H2* dissociation to 2 H* on Mo(110) + 2.3 PhEt/nm², 1.75 nm² cell, PhEt: ethylbenzene by harmonic transition-state theory on RPBE//rev-vdW-DF2 (remark: any barrier to entering the layer is left out) -> log₁₀ of the reaction probability per gas-surface collision at 300 °C, without blocking by the layer -0.3